Simulation summary

crystal & symmetry & case & functional & result \\
\hline
Li2BeGeSe4 & I-4 & - & DFT-PBEsol & reciprocal of the direction-averaged inverse hole effective mass 0.444 mₑ; Hill-averaged shear modulus G$_H$ 18.62 GPa; isotropic Young's modulus in the Voigt–Reuss–Hill (VRH) scheme 48.60 GPa; C11 62.41 GPa; C12 25.22 GPa \\
FrRb3TeSe & I212121 & - & DFT-PBEsol & average volume per atom 48.2 Å³ per atom \\
MgO (magnesium oxide) & Fm$\bar{3}$m, cubic & +2.25% uniaxial strain along [111], other dimensions held & WC & strain energy per atom 5.035 meV/atom; σ$_{uniaxial}$ (tensile > 0) 7.637 GPa \\
Mo4W5 & P-3m1 & on the lattice of Ta4W5 & DFT (r2SCAN) & nearest-neighbor distance averaged over all atoms 2.784 Å; mean bond length between the Mo site and its 14 nearest neighbours 2.973 Å \\